Calculated properties

ordered SnS$_{0.5}$Se$_{1.5}$ (P2/m), sheet, layer count 1
functional: rev-vdW-DF2
formation energy from the elements: -0.30 eV atom⁻¹

Ag$_4$TeO$_4$S (P2$_1$3)
functional: SevenNet-l3i5 (machine-learned potential)
formation energy from the elements: -0.67 eV atom⁻¹